At the hybrid DFT (HSE06) level, Mg3ZnSe4 (space group Pmn21) shows a calculated Eg^dir of 3.31 eV, a mass per unit volume of 3.69 g/cm^3 and an E_hull (compound itself excluded from the hull) of 8 meV per atom.
At the r2SCANh level, MgZnSeS (space group P3m1) shows a calculated Eg^dir of 3.19 eV, a calculated band gap with SOC of 3.07 eV, a mass per unit volume of 3.66 g/cm^3 and an E_hull (compound itself excluded from the hull) of 24 meV per atom.
At the hybrid DFT (HSE06) level, In₄Bi₂O₉ (space group Pbam) shows a calculated Eg^dir of 3.75 eV.
Measurements on LuTaO4 (phase not stated) find a density of 9.75 g/cm³. At the hybrid DFT (HSE06) level, fergusonite lutetium tantalate (space group C2/c) shows a calculated Eg^dir of 5.91 eV, a calculated band gap with SOC of 5.74 eV, a mass per unit volume of 9.78 g/cm^3 and an E_hull (compound itself excluded from the hull) of 8 meV per atom.